Simulation summary

According to ωB97M-V/SMD//B3LYP-D4, the second intermediate in the aqueous oxidation of the Cd-S bond of Cd(OH)(H2O)2-SH (a cluster model of CdS) by Br2 (3 further explicit waters, etchant at 1 mol/L, multistep oxidation; at this point: with the bond whole and no new group other than water on the metal after the oxidant has split) has a Cd(central)–S(leaving) Wiberg index of 0.30, an IAO partial charge of the central Cd of 1.51 e and an intrinsic atomic orbital (IAO) charge of the departing sulfur of -0.58 e.